formula & symmetry & system & method & remark & result \\
\hline
SbAlO$_3$ & R3m, no. 160 & - & RPA@r2SCAN & - & E$_f$ -2.30 eV per atom \\
BiSb$_3$S$_4$Te$_2$ & Cm, no. 8 & [010] axis strained uniaxially by -1% & r2SCAN+D3(BJ) & - & cell parameter a 19.35 Å; lattice constant b 4.010 Å; lattice constant c 7.116 Å; density ρ 5.799 g cm⁻³; mean distance to the closest neighbouring atom 2.752 Å; shortest Bi–neighbor distance in the first coordination shell 2.799 Å \\
ordered Ga$_{0.5}$In$_{0.5}$F$_2$ & C2/c, no. 15 & - & HSE03+SOC & doubtful & orientationally averaged effective hole mass (harmonic average) 1.044 m₀ \\
Ga6NP2As3 & P3m1 & - & PBEsol & - & VRH shear modulus G 40.62 GPa; isotropic Young's modulus in the Voigt–Reuss–Hill (VRH) scheme 104.4 GPa; C$_{11}$ 133.5 GPa; C$_{12}$ 62.76 GPa; C$_{13}$ 41.87 GPa; C$_{33}$ 168.4 GPa \\
FrAuSe & Cmcm, no. 63 & - & r2SCAN & - & theoretical minimum vertical band gap 1.732 eV \\
In$_2$GaAsSb$_2$ & P$\bar{4}$m2, no. 115 & under an applied pressure of 8 GPa & PBEsol & - & V/N 26.9 A^3/atom \\
AgHg$_2$InSe$_4$ & I$\bar{4}$2m, no. 121 & under biaxial strain of -3% in the (001) plane & PBEsol & - & lowest zone-center optical phonon frequency (negative if imaginary) 21.10 cm-1 \\
SrAlO$_3$ & Pm$\bar{3}$m, no. 221 & - & PBEsol & - & lowest zone-center optical phonon frequency (negative if imaginary) 194.8 cm-1 \\
Cu$_2$CdSiSe$_4$ & Pmn2$_1$, no. 31 & ε = +2% along [100], all other strain components zero & PBEsol & without LO-TO splitting & highest phonon wavenumber at q = 0 (without LO–TO splitting) 396 cm-1 \\
MgCd$_2$Zn$_2$O$_5$ & R3m, no. 160 & under biaxial strain of +1% in the (10$\bar{1}$0) plane & HSE06 & - & theoretical minimum vertical band gap 1.744 eV; E(ε) − E(0) 1.468 meV atom⁻¹; mean biaxial stress (tension positive) 1.754 GPa \\
Al$_6$P$_2$AsSb$_3$ & P3m1, no. 156 & under biaxial strain of +3% in the (11$\bar{2}$0) plane & HISS & - & theoretical E$_{gap}$ 1.03 eV \\
TiIr & Cmmm, no. 65 & - & PBEsol+DMFT & - & largest screened d-shell local moment in the paramagnetic phase 0.097 μB; highest instantaneous on-site magnetic moment of the d electrons 1.567 μB; m*/m$_{band}$ 1.114 \\
AlHfZn & I4mm, no. 107 & - & PET-OMat-S (machine-learned potential) & - & C$_{44}$ 74.61 GPa; Poisson's ratio (Hill) 0.303; speed of sound (longitudinal, polycrystalline) 4.187 km s⁻¹; speed of sound (shear waves, polycrystal) 2.226 km s⁻¹; Debye temperature from elastic constants 286.0 K \\
L12 TiAl3 & Pm-3m & +1% biaxial strain in the (001) plane & PET-MAD-S 1.6 (machine-learned potential) & - & E(ε) − E(0) 1.548 meV atom⁻¹; mean biaxial stress (tension positive) 1.662 GPa \\
Ta2Ru & P-3m1 & - & PBEsol & - & mean density of states in a window of roughly ±0.2 eV centred on E$_F$ 0.410 states/eV per atom; isotropically averaged Drude plasma energy 4.746 eV; ab-plane unscreened plasma frequency 4.628 eV; c-axis Drude plasma frequency 4.973 eV; ρ × λ (directional average) 13.27 10⁻¹⁶ Ω m²; (ρλ)_ab 13.93 10⁻¹⁶ Ω m² \\
Ca$_3$Sc$_2$Os & P4/mmm, no. 123 & - & r2SCAN & - & E$_f$ -0.11 eV per atom \\
Ni3ZnSi2 & P6/mmm & - & AM05 & - & V/N 12.8 A^3/atom \\
CaAg$_2$Ge$_2$ & I4/mmm, no. 139 & ε = +2% along [110], all other strain components zero & PET-MAD-S 1.6 (machine-learned potential) & - & E(ε) − E(0) 2.364 meV atom⁻¹; longitudinal stress in uniaxial tension (+) or compression (−) 1.804 GPa \\
ReB3 & R-3m & - & vdW-DF3-opt2 & - & mean density of states in a window of roughly ±0.2 eV centred on E$_F$ 0.329 states/eV per atom \\
Hf2CdC & R-3m & - & SCAN+rVV10 & - & E$_f$ -0.68 eV per atom \\
BaRh$_2$Sn & R$\bar{3}$m, no. 166 & [0001] axis strained uniaxially by -1.5% & PET-OMAD-S (machine-learned potential) & without LO-TO splitting & highest phonon wavenumber at q = 0 (without LO–TO splitting) 216 cm-1 \\
KNa$_2$LaI$_6$ & R3, no. 146 & under biaxial strain of +1.5% in the (0001) plane & r2SCAN & - & V/N 44.2 A^3/atom \\
MgTl$_2$SiSe$_4$ & I$\bar{4}$2m, no. 121 & under biaxial strain of +2% in the (001) plane & HSE06 & - & V/N 28.2 A^3/atom \\
IrGaO$_4$ & I4$_1$md, no. 109 & - & LDA & - & E$_f$ -1.60 eV per atom \\
BaAsPN4 & Cc & - & PET-MAD-S 1.6 (machine-learned potential) & - & VRH shear modulus G 62.54 GPa; isotropic Young's modulus in the Voigt–Reuss–Hill (VRH) scheme 156.7 GPa; Poisson's ratio (Hill) 0.253; speed of sound (longitudinal, polycrystalline) 6.193 km s⁻¹; speed of sound (shear waves, polycrystal) 3.560 km s⁻¹; Debye temperature from elastic constants 484.0 K \\
Ti$_2$Sn & P6$_3$/mmc, no. 194 & under biaxial strain of +3% in the (0001) plane & PBEsol & - & mean density of states in a window of roughly ±0.2 eV centred on E$_F$ 0.683 states/eV per atom; E(ε) − E(0) 29.27 meV atom⁻¹; mean biaxial stress (tension positive) 8.148 GPa \\
ScMnAsO & P4/nmm, no. 129 & under biaxial strain of +1% in the (001) plane & rVV10 & - & V/N 14.7 A^3/atom \\
pyrochlore Sc$_2$Si$_2$O$_7$ & - & -3% biaxial strain parallel to (111), zero out-of-plane strain & PBEsol & without LO-TO splitting & highest phonon wavenumber at q = 0 (without LO–TO splitting) 962 cm-1 \\
Sc$_3$GaP$_4$ & Pm, no. 6 & - & LDA & - & mean density of states in a window of roughly ±0.2 eV centred on E$_F$ 0.100 states/eV per atom \\
ordered Sr$_{0.75}$Ca$_{0.25}$Ag$_2$ & Cm, no. 8 & - & r2SCAN & - & mean density of states in a window of roughly ±0.4 eV centred on E$_F$ 0.364 states/eV per atom; highest Gamma-point phonon wavenumber of the calculated cell 153.8 cm-1; enthalpy of mixing ΔH$_{mix}$ from the Imma end members CaAg$_2$ and SrAg$_2$ 4.605 meV atom⁻¹ \\
Mn$_2$Pb$_3$Se$_2$Te$_3$ & R3m, no. 160 & - & SevenNet-l3i5 (machine-learned potential) & not the ground state & VRH shear modulus G 19.70 GPa; isotropic Young's modulus in the Voigt–Reuss–Hill (VRH) scheme 50.94 GPa; C$_{11}$ 59.97 GPa; C$_{12}$ 26.47 GPa; C$_{13}$ 32.19 GPa; C$_{33}$ 70.46 GPa \\
LaPdSn & P$\bar{6}$2m, no. 189 & - & LDA & - & mean density of states in a window of roughly ±0.2 eV centred on E$_F$ 0.309 states/eV per atom \\